Computed values

Crystal  Functional  Remark  Ed − EF (outermost-layer Rh atoms) [eV]
Sn-doped Rh(111) with 0.25 ML Sn substituted in the surface layer  GGA-PBEsol  the added element's arrangement is assumed  -1.82